When a sheet of NbPtSeSTe2 is calculated with WC (remark: doubtful: it includes the strain energy of another functional's geometry), the energy of mixing from NbPtSe2Te2 and NbPtS2Te2 as such sheets is 3.700 meV/atom.